Calculated properties

When an In atom (bonded to 6 O; to 5 O without the defect; 3.53 Å from the defect) at an O vacancy holding one H (charge +1; as H on metal; the missing O was bonded to 2 In, 1 Ga and 1 Zn; nearest metals In at 2.1 Å, Zn at 2.2 Å, Ga at 2.2 Å, In at 2.8 Å and Ga at 3.3 Å) in a-InGaZnO4 obtained at a quenching rate of 3 K ps⁻¹ is calculated with HSE06 on r2SCAN geometries (remark: such values missed their lab check, which had only other elements; a learned potential made the glass; includes a lasting rearrangement of the glass), the ¹¹⁵In NMR quadrupolar coupling parameter C_Q is 372 MHz.